First-principles data

With r²SCAN+rVV10, we obtain for a (111) slab of Cu4TiTe4 [#215] a surface energy of 0.5 J/m2.

Calculations on a (001) slab of Ac2AuO2 [#139] with DFT-r2SCAN yield a surface energy of 0.7 J/m2.

With DFT-r2SCAN, we obtain for a (201) slab of ScNb4C4 [#12] a surface energy of 2.3 J/m2.

With DFT-r2SCAN, we obtain for a (20-1) slab of Cu3In2GaSe6 [#5] a surface energy of 0.4 J/m2.

With r²SCAN+rVV10, we obtain for the (301) surface of KInTe2 [I4/mcm] a surface energy of 0.4 J/m2.

With DFT-r2SCAN, we obtain for a (11-2) slab of Hf2NiGa3 [#8] (spin-unpolarized) a surface energy of 1.6 J/m2.

Calculations on a (211) slab of high-temperature La2WO6 with DFT-r2SCAN (remark: perhaps lowered by a distortion) yield a surface energy of 0.9 J/m2.

With DFT-r2SCAN, we obtain for a (100) slab of HfZr3C4 [#221] a surface energy of 1.8 J/m2.